optB88-vdW//rev-vdW-DF2 predicts that cyclo[C(CH₂CH₃)CH₂CH₂CH₂CH₂](ads) on Ru(101̄1) (remark: the same calculation in rev-vdW-DF2 missed its lab check) has an energy of formation from CH₄(g) and H₂(g) of 4.28 eV.
DFT (r2SCAN) gives polar orthorhombic HfO₂ (space group 29) with cation-site Mg at 3.12% and compensating O vacancies on 1.56% of the O sublattice ((111) film at +3% biaxial strain, one quasi-random Hf31MgO63 cell, single domain, axis 1 the long one and 3 along the polarization as counted from fluorite) (remark: not checked against measurements) an elastic stiffness coefficient c11 (Voigt notation) of 121 GPa, an elastic stiffness coefficient c22 (Voigt notation) of 347 GPa, an elastic stiffness coefficient c33 (Voigt notation) of 347 GPa, an elastic stiffness coefficient c23 (Voigt notation) of 85 GPa, an elastic stiffness coefficient c13 (Voigt notation) of -3 GPa and an elastic stiffness coefficient c12 (Voigt notation) of 29 GPa.
harmonic transition-state theory on r2SCAN+rVV10//rev-vdW-DF2 predicts that the surface reaction HCOOH_ads → COOH_ads + H_ads on Mo(110) with 5.3 × 10¹⁴ cm⁻² of preadsorbed Cl (1.12 nm² cell) (remark: the same calculation in rev-vdW-DF2 missed its lab check on clean surfaces' barriers; the barrier may be too high, as the path starts above the reactants' lowest state; the layer rearranges into a higher form than its reference, and a lower one may exist; any barrier to entering the layer is left out) has a log10 γ (reaction probability per gas-phase collision with the surface, no blocking by the layer, 300 °C) of 0.0.
r2SCAN+rVV10 predicts that a substrate-free brookite-type TiO₂ film ((100) orientation, 6 cation layers) (indexed on a 9.2 × 5.4 × 5.1 Å cell, bare) (remark: not checked against measurements) has a mean Bader charge of the cations in cation layer 1, counted inward from the surface and averaged over the two faces of 2.24 e, a mean Bader charge of the cations in cation layer 2, counted inward from the surface and averaged over the two faces of 2.35 e and a mean Bader charge of the cations in cation layer 3, counted inward from the surface and averaged over the two faces of 2.35 e.